Calculated properties

| formula | case | method | remark | transition-state energy (relative to the separated reactants) [eV] | activation barrier (from the adsorbed state) [eV] | shift of the transition-state energy by the inhibitor (inhibited less uninhibited surface, each at its best site) [eV] | reaction energy (from the separated reactants to the adsorbed products) [eV] |
|---|---|---|---|---|---|---|---|
| a-SiO2 with a surface OH coverage of 4.1 per nm² | reaction O-H* + Ru(tmm)(CO)3 → O-Ru(CO)3(tmm·H)* (Ru(tmm)(CO)3 = tricarbonyl(trimethylenemethane)ruthenium) at a full inhibitor layer of pivalic acid (bound by tBuCOOH + OH* → C5H9O2* + H2O; 2.8 per nm²), 1.45 nm² cell | ωB97M-V//r2SCAN+rVV10 | not checked against measurements; one patch of a glass that a learned potential made; the slab has a lower form | 1.68 | 2.41 | 1.55 | 0.20 |